Zn<sub>In</sub> in rhombohedral In<sub>2</sub>O<sub>3</sub> (1 in 12) was studied in DFT (PBEsol), where its cell length a equals 5.489 Å, its cell parameter along the c axis equals 14.50 Å, its mean dopant–neighbour distance over the 6 closest atoms equals 2.121 Å and its ΔV/V (per-atom volumes) equals -1.412 %.
Within DFT (PBE), monoclinic ordered Sc<sub>0.125</sub>Al<sub>0.875</sub>N (Pm) is found to have a cell length a of 5.523 Å, a b of 3.180 Å and a cell parameter along the c axis of 10.16 Å.
Ta substituting for V in TiVO4 (P-421m) (1 in 4) was studied in DFT (r2SCAN), where its cell length a equals 4.592 Å, its cell parameter along the c axis equals 5.935 Å, its mean dopant–neighbour distance over the 6 closest atoms equals 1.979 Å and its ΔV/V (per-atom volumes) equals 3.055 %.
tetragonal SnSi<sub>2</sub>Ge<sub>3</sub> (I-4m2) was studied in DFT (PBEsol), where its cell length a equals 4.046 Å and its cell parameter along the c axis equals 17.20 Å.
Fe<sub>Zn</sub> (site 1 of 3) in rhombohedral Zn<sub>3</sub>TeO<sub>6</sub> (R3) (8.33% Fe) was studied in DFT (r2SCAN), where its cell length a equals 5.202 Å, its cell parameter along the c axis equals 13.80 Å, its mean dopant–neighbour distance over the 6 closest atoms equals 2.097 Å and its ΔV/V (per-atom volumes) equals 0.524 %.
Within DFT (r2SCAN), Ti3VAl2C2 (P3m1) is found to have a cell length a of 3.008 Å and a cell parameter along the c axis of 13.58 Å.
monoclinic WMoS<sub>2</sub>Se<sub>2</sub> (Cm) was studied in PBE+D3(BJ), where its cell length a equals 12.63 Å, its b equals 3.222 Å, its cell parameter along the c axis equals 5.573 Å, its mass per unit volume equals 7.449 g/cc, its ⟨d<sub>NN</sub>⟩ equals 2.442 Å and its lattice angle β of the conventional cell equals 99.26 degrees.
Within DFT (PBE), monoclinic ordered CdS<sub>0.5</sub>Se<sub>0.5</sub> (Pm) is found to have a cell length a of 6.988 Å, a b of 4.287 Å and a cell parameter along the c axis of 14.87 Å.
Within PBE+D3(BJ), monoclinic Hf<sub>2</sub>ZrSe<sub>3</sub>Te<sub>3</sub> (Cm) is found to have a cell length a of 14.46 Å, a b of 3.765 Å, a cell parameter along the c axis of 9.143 Å, a mass per unit volume of 7.434 g/cc, a ⟨d<sub>NN</sub>⟩ of 2.733 Å and a lattice angle β of the conventional cell of 106.6 degrees.
Within DFT (PBEsol), orthorhombic CdSe (Cmc2<sub>1</sub>) (under -0.8% of biaxial strain in the (11-20) plane) is found to have a cell length a of 4.334 Å, a b of 7.402 Å and a cell parameter along the c axis of 6.975 Å.
Within DFT (PBEsol), ScNbCS (R3m) is found to have a cell length a of 3.306 Å and a cell parameter along the c axis of 17.63 Å.
Within DFT (PBEsol), Cu<sub>Fe</sub> (site 1 of 2) in C14 ScFe<sub>2</sub> (4.17% Cu) is found to have a cell length a of 4.818 Å, a cell parameter along the c axis of 7.963 Å, a mean dopant–neighbour distance over the 6 closest atoms of 2.476 Å and a ΔV/V (per-atom volumes) of 0.272 %.